Simulation summary

Calculations on the Ba-Cu-In compound BaCuIn6 (P4/mmm, #123) with r²SCAN (remark: metallic, and in good metals electrons carry most of the heat) yield a bulk/shear modulus ratio of 1.92, a longitudinal sound velocity of 3.42 km s⁻¹, a transverse sound velocity of 1.90 km s⁻¹, a mean sound speed of 2.11 km s⁻¹, a Debye temperature θ_D of 211 K and a glass limit of κ_lat of 0.45 W/m·K.